First-principles data

compound & symmetry & system & functional & remark & result \\
\hline
Ag2CdSnSe2S2 & Fmm2, No. 42 & Se-site F (FSe) & HSE06 & - & transition level above valence band (+1/0) 0.89 eV; transition level below conduction band (+1/0) 0.01 eV \\
Mg4TeSe2S & P-4m2 & Te vacancy & r2SCAN+rVV10 with HSE06 band edges & - & transition level above valence band (+2/+1) 1.20 eV; transition level below conduction band (+2/+1) 1.67 eV; transition level above valence band (+1/0) 1.20 eV; transition level below conduction band (+1/0) 1.66 eV; transition level above valence band (0/-1) 2.45 eV; transition level below conduction band (0/-1) 0.42 eV \\
BaAgP3O9 & P212121 & La on Ba's site & r2SCAN with HSE06 band edges & further charges may be stable & unpaired electrons (charge +1) 0.00; unpaired electrons (charge 0) 1 \\
CdZn3S4 & P-43m & N on S's site & r2SCAN with HSE06 band edges & further charges may be stable & transition level above valence band (+2/0) 0.01 eV; transition level below conduction band (+2/0) 2.93 eV; transition level above valence band (0/-1) 0.59 eV; transition level below conduction band (0/-1) 2.35 eV \\
HgCd3Te4 & P-4m2 & Cd and Hg on each other's sites, charge: 0 & r2SCAN+rVV10 & - & energy to exchange two nearby atoms 0.00 eV \\
Nd2Pt2O7 & Fd-3m, No. 227 & (331) surface plane, O-terminated, with 2 Pt (out of NdPt3), O and O beneath, from the bulk band edges & HSE06 & 4f levels left out & electron affinity 3.65 eV \\
SrAl4O7 & C2/c & self-trapped electron & r2SCAN & no self-trapped carrier was found & trapping energy 0.00 eV \\
wurtzite-stannite Cu2CdSiS4 & - & Cu-site Mg (MgCu), in the growth limit that most favours this defect & r2SCAN with HSE06 band edges & further charges may be stable & formation energy with Fermi level at valence band top (charge +1) -0.36 eV; formation energy with Fermi level at valence band top (charge 0) 1.94 eV; formation energy with Fermi level at valence band top (charge -1) 4.75 eV \\
pyrochlore Y2Ir2O7 & - & neutral Y-site vacancy (VY), yttrium chemical potential at its upper limit & r2SCAN & - & formation energy 9.00 eV \\
MgZnTe2 & I-42d, No. 122 & (101) surface plane, terminated by a half layer of Te, with Mg beneath, from the bulk band edges & r2SCAN+rVV10 & - & electron affinity 3.49 eV \\
HoCu4Cd & F-43m, No. 216 & (100) surface plane, terminated by a half layer of Ho, with 2 Cu beneath & r2SCAN & - & surface energy 1.65 J/m2 \\
Al17O21N3 & P1, No. 1 & N-site vacancy (VN), Wyck. 1a, frac. coords. 0.86 0.09 0.84 & HSE06 & further charges may be stable & transition level above valence band (0/-1) 5.57 eV; transition level below conduction band (0/-1) 0.29 eV \\